Q: What does r²SCAN give for a-Hf28Si5.3O66.7 (remark: a learned potential made the glass)?
A: The static relative permittivity ε_r is 14.9.

Q: What does r²SCAN give for a-Si31.1Ca12.7O19.1N37.1 (remark: a learned potential made the glass)?
A: The static relative permittivity ε_r is 10.3.

Q: What does r²SCAN give for a-Al17.1Nb12Ti5.1O65.8 (remark: a learned potential made the glass)?
A: The static relative permittivity ε_r is 15.6.

Q: What does r²SCAN give for a-Ge2S3 (remark: a learned potential made the glass)?
A: The static relative permittivity ε_r is 10.1.

Task: estimate the r²SCAN result for a-Hf18Si7.7Zr7.7O66.7 (remark: a learned potential made the glass).
Answer: static relative permittivity ε_r 15.4

Task: estimate the r²SCAN result for a-Al20.2Y12.8Hf5.8O61.2 (remark: a learned potential made the glass).
Answer: static relative permittivity ε_r 11.8

Task: estimate the r²SCAN result for amorphous In53Ga20Zn18Sn9 oxide (remark: a learned potential made the glass).
Answer: static relative permittivity ε_r 14.4

Task: estimate the r²SCAN result for a-Zr20.1W9.9O70 (remark: a learned potential made the glass).
Answer: static relative permittivity ε_r 18.2

Q: What does r²SCAN give for amorphous Ti52La28Al20 oxide (remark: a learned potential made the glass)?
A: The static relative permittivity ε_r is 20.1.

Task: estimate the r²SCAN result for a-Lu13.1Hf12.1Ti10.3O64.5 (remark: a learned potential made the glass).
Answer: static relative permittivity ε_r 18.5

Task: estimate the r²SCAN result for a-SiC:H (36 at.% Si, 29 at.% C and 35 at.% H, 2.078 g/cm3) (remark: a learned potential made the glass).
Answer: static relative permittivity ε_r 7.26

Task: estimate the r²SCAN result for amorphous Al52Hf33Zr15 oxynitride with 25% N (remark: a learned potential made the glass).
Answer: static relative permittivity ε_r 15.5

Task: estimate the r²SCAN result for a-Si25.6Zr7.4Mg5.8O39.8N21.4 (remark: a learned potential made the glass).
Answer: static relative permittivity ε_r 9.89

Task: estimate the r²SCAN result for a-Ti16Ta14.8O69.1 (remark: a learned potential made the glass).
Answer: static relative permittivity ε_r 22.3

Q: What does r²SCAN give for amorphous Zn72Al18Sn10 oxide (remark: a learned potential made the glass)?
A: The static relative permittivity ε_r is 12.4.

Task: estimate the r²SCAN result for a-Hf27.9Zr7.1Al2.2O42.1N20.7 (remark: a learned potential made the glass).
Answer: static relative permittivity ε_r 24.0

Task: estimate the r²SCAN result for a-La18.5Hf11.7Nb5.3O64.5 (remark: a learned potential made the glass).
Answer: static relative permittivity ε_r 22.1

Task: estimate the r²SCAN result for a-Sn17.5In6.6W5.9Al3O67.1 (remark: a learned potential made the glass).
Answer: static relative permittivity ε_r 16.3

Q: What does r²SCAN give for a-In15.1Sn9.7Ge6.5Si4.7O64.2 (remark: a learned potential made the glass)?
A: The static relative permittivity ε_r is 12.8.

Q: What does r²SCAN give for a-Ti19.1Ta12.2O68.7 (remark: a learned potential made the glass)?
A: The static relative permittivity ε_r is 25.9.

Task: estimate the r²SCAN result for a-In24.7Sn12.7O62.5 (remark: a learned potential made the glass).
Answer: static relative permittivity ε_r 15.6

Q: What does r²SCAN give for amorphous Zn76Sn24 oxide (remark: a learned potential made the glass)?
A: The static relative permittivity ε_r is 14.3.

Task: estimate the r²SCAN result for a-SnGeS (atomic ratio Sn:Ge:S = 11:50:39) (remark: a learned potential made the glass).
Answer: static relative permittivity ε_r 22.8

Q: What does r²SCAN give for a-Ta19.5Zr7Mg5.4O68.1 (remark: a learned potential made the glass)?
A: The static relative permittivity ε_r is 18.9.